First-principles data

Ru3NiSi4 (No. 6), (100) biaxial strain, ε = -2.4%; DFT-PBEsol; near-Fermi-level density of states (DOS, window half-width ≈ 0.2 eV) 0.378 states/eV per atom; elastic strain energy 17.49 meV atom⁻¹; half-trace of the in-plane stress tensor (compression negative) -9.133 GPa